Simulation summary

| formula | system | theory | z(16.15 fs) − z(0) for WCl [Å] | z(33.79 fs) − z(0) for WCl [Å] | z(53.72 fs) − z(0) for WCl [Å] | z(76.16 fs) − z(0) for WCl [Å] | z(101.92 fs) − z(0) for WCl [Å] | z(136.14 fs) − z(0) for WCl [Å] |
|---|---|---|---|---|---|---|---|---|
| initially bare W(110), then modified (added Cl: 7.1 per nm²) | recoil ejection of WCl from the surface, kick along the outward normal to the group WCl as a whole with ligands that it shared with its neighbours, which has 10 W-W, 1 W-Cl and 2 Cl-W bonds to the surface and whose W lies 1.93 Å below the highest atom, 0.85 nm² cell at 0 K, one trajectory after a recoil of 12.68 eV | r2SCAN molecular dynamics | 0.530 | 1.05 | 1.56 | 2.06 | 2.54 | 3.05 |